LaMoN$_3$ [Pmc2$_1$, no. 26], +1.6% uniaxial strain along [010] by r2SCAN → static relative permittivity 57.3
BaCaOS [P6$_3$mc, no. 186] by PBEsol+U → static relative permittivity 10.1
In3ScO6 [R-3] by r2SCAN+D3(BJ) → static relative permittivity 13.1
BrHSTl$_2$ [P2$_1$/m, no. 11], -1% uniaxial strain along [100] by PBEsol → static relative permittivity 31.3
Rb2WO2F4 [C2/m] by PBEsol → static relative permittivity 11.1
ordered In$_{0.25}$Al$_{0.75}$As [Pmm2, no. 25], on the lattice of InAl3P4 by r2SCAN+D3(BJ)-ATM → static relative permittivity 10.3
CaO$_6$SnY$_2$ [R3, no. 146] by r2SCAN+D3(BJ) → static relative permittivity 12.4
InAl3P2As2 [R3m] by r2SCAN → static relative permittivity 10.6
Ga4SiO8 [C2/m] by r2SCAN → static relative permittivity 10.6
BrClH$_4$O$_2$Sr [Cm, no. 8] by PBEsol → static relative permittivity 4.9
HgLiRbTe [F-43m, no. 216] by PBEsol → static relative permittivity 40.8
CdCl$_6$Cs$_2$Sr [Fm-3m, no. 225], -1.6% biaxial strain in the (110) plane by r2SCAN → static relative permittivity 10.1
InO$_4$V-III, +0.75% biaxial strain in the (100) plane by PBEsol → static relative permittivity 9.4
BN [R3m] by PBEsol → static relative permittivity 6.9 [lab value: BN (phase not stated): static permittivity = 4.15 (283 K, at 1 MHz)]
BaAl2Te2Se2 [Pnc2] by r2SCAN → static relative permittivity 9.3
KN3 [P4/mmm] by PBEsol → static relative permittivity 6.4 [lab value: KN3 (I4/mcm): static permittivity = 6.9]
BaCa$_2$S$_3$ [P-3m1, no. 164] by PBEsol → static relative permittivity 13.1
ordered Cd$_{0.25}$Zn$_{0.75}$S [Amm2, no. 38], +0.8% biaxial strain in the (001) plane by r2SCAN → static relative permittivity 8.9
As$_2$BaGeO$_8$ [C2/m, no. 12], -1% biaxial strain in the (001) plane by r2SCAN → static relative permittivity 9.7
rock-salt CaO [Fm-3m], -0.8% uniaxial strain along [110] by r2SCAN+D3(BJ) → static relative permittivity 13.4 [lab value: unstrained CaO (Fm-3m): static permittivity = 11.8 (ceramic, at 1 MHz)]
Cd$_3$Mg$_2$SSe$_4$ [R3m, no. 160], +1.5% biaxial strain in the (0001) plane, other dimensions held by PBEsol (remark: doubtful) → static relative permittivity 9.6
LuO$_6$PdYZn [R3, no. 146] by PBEsol → static relative permittivity 18.7
CsC4N3 [P-1] by r2SCAN → static relative permittivity 3.5
zincblende MgTe, +2% uniaxial strain along [001], other dimensions held by r2SCAN → static relative permittivity 7.4 [lab value: unstrained MgTe (β, wurtzite, P63mc): static permittivity = 6.1]